When the gas-phase dissociative electron attachment e⁻ + RhMeCl2 → RhCl2⁻ + CH3 is calculated with PBE0-D3(BJ)//ωB97X-D3(BJ) (remark: not checked against measurements; a ground state's spin is unsure), the minimum energy thermochemically required for the reaction at 0 K is -1.24 eV.

When the reaction ZnBr* + H* → Zn* + HBr* on W(110) is calculated with harmonic transition-state theory on optB88-vdW//rev-vdW-DF2 (remark: the same calculation in rev-vdW-DF2 missed its lab check on barriers; a lower path, on which other bonds change too, may exist; no saddle, and the path may rise further), the lg(kf/s⁻¹) at 200 °C, site-normalised, unit coverages is -7.6, the lg(kf/s⁻¹) at 300 °C, site-normalised, unit coverages is -3.8, the lg(kf/s⁻¹) at 400 °C, site-normalised, unit coverages is -1.0 and the lg(k_rev/s⁻¹) at 300 °C, site-normalised, unit coverages is 12.6.

When L10 silver antimony ditelluride (r2SCAN-relaxed structure) is calculated with r2SCAN (remark: without dispersion, so weakly bound layers or chains may lie too far apart; the lattice has imaginary phonons at 295 K in one or more functionals), the areal ballistic conductance for transport normal to the (001) plane is 0.278 ×10¹⁵ S/m², the areal ballistic conductance for transport normal to the (100) plane is 0.419 ×10¹⁵ S/m², the areal ballistic conductance for transport normal to the (110) plane is 0.367 ×10¹⁵ S/m², the areal ballistic conductance for transport normal to the (101) plane is 0.411 ×10¹⁵ S/m² and the areal ballistic conductance for transport normal to the (111) plane is 0.387 ×10¹⁵ S/m².

We ran r2SCAN+rVV10 on monoclinic (P21/c) ZrO2 with Sn on 18.8% of the cation sites (stress-free, one quasi-random Zr26Sn6O64 cell) and found that its mean atomic charge of Sn from Bader analysis is 2.60 e, its mean atomic charge of Zr from Bader analysis is 2.69 e and its mean atomic charge of O from Bader analysis is -1.34 e.

We ran CCSD(T)//ωB97X-D3(BJ) on Cl⁺ fragment ion production via e⁻ + MnCl(CO) → Mn(CO) + Cl⁺ + 2e⁻ in the gas phase (remark: not checked against measurements; spin-contaminated; a ligand is only loosely held, with no true bond) and found that its minimum energy thermochemically required for the reaction at 0 K is 16.73 eV.

When an O vacancy near the interface of HfO2/SiO2 on Si(001) (2.1 Å into the amorphous SiO2 from interface 2, the first interface of SiO2 with HfO2, at a site bonded to 2 Si) is calculated with HISS (remark: one site in one model; one charge is only metastable; includes a wider rearrangement of the stack; not converged with the cell's size; the same calculation in HSE06 missed its lab check), the Fermi energy relative to the Si VBM at which charge states +1 and 0 are equally stable is -0.39 eV.

We ran transition-state theory on optB88-vdW//r2SCAN+rVV10 on the reaction Si-H* + HfCl4 → Si-Cl* + HfHCl3 on H-terminated 4H-SiC(0001) (one H per surface Si atom) (0.98 nm² surface unit cell, gas-phase pressure of 10 Pa) (remark: r2SCAN+rVV10 missed its lab check on sticking probabilities; on the hexagonally stacked one of this polytype's two terraces; other bonds change too) and found that its log10 of the net turnover frequency in s⁻¹ at 150 °C, neglecting competing reactions is -15.2, its log10 of the net turnover frequency in s⁻¹ at 250 °C, neglecting competing reactions is -12.4, its log10 of the net turnover frequency in s⁻¹ at 350 °C, neglecting competing reactions is -10.5 and its log10 of the net turnover frequency in s⁻¹ at 450 °C, neglecting competing reactions is -9.0.

We ran PW6B95-D3(BJ)//ωB97X-D3(BJ) on the gas-phase reaction Mo(MeCp)(CO)(NO) + cyclo[NHSiH2NHSiH2] → MoH(cyclo[NSiH2NHSiH2])(MeCp)(CO)(NO) (second reactant: a molecular model of a silazane ring of two Si; surface modeled: silicon nitride) (remark: not checked against measurements; a structure keeps a stray imaginary mode) and found that its activation enthalpy ΔH‡ at 298 K for the singlet pathway from isolated reactants is -17.0 kJ mol⁻¹.